Computed values

fluorinated (001)-oriented m-HfO2 slab with 7.6 bridge-bonded F atoms per nm², surface F atom (bonded to Hf; 0.9 Å above the adsorbate-free surface's top heavy atom) beside reacted F2 (split into 2 × F (on Hf)), θ = 0.95 nm⁻²
functional: PBEsol ΔSCF on r2SCAN+rVV10 geometries
remark: its lab check passed, but had no case like this; one of several forms of this termination; the surface is metastable, as it has a lower form; other products may be lower
F 1s binding energy (referenced to the vacuum level of the adsorbate-free surface, calibrated to one measured line): 690.37 eV